With r²SCAN+rVV10, we obtain for Al2HgF6 (Fd-3m, No. 227) an atomic volume of 12.8 Å³/atom.
With DFT (r2SCAN), we obtain for Ta4NiZn3Bi2La2Sr4O24 (P-1, No. 2) an atomic volume of 12.8 Å³/atom.
Calculations on Nb3Te2 (I4/mmm, No. 139) with r²SCAN+rVV10 yield an atomic volume of 22.6 Å³/atom.
Calculations on HfMgN2 (I41/amd, No. 141) with r²SCANh yield an atomic volume of 11.1 Å³/atom.
With r²SCAN+rVV10, we obtain for MgGeTa2Mo2O12 (Cmmm, No. 65) an atomic volume of 10.9 Å³/atom.
With hybrid DFT (HSE06), we obtain for TaIn5Cs4Se12 (I-42m, No. 121) an atomic volume of 37.7 Å³/atom.
With DFT (r2SCAN), we obtain for Pt5ScTe2 (I4/mmm, No. 139) an atomic volume of 20.6 Å³/atom.
With DFT (r2SCAN), we obtain for VNb4Te4 (I4/m, No. 87) an atomic volume of 23.2 Å³/atom.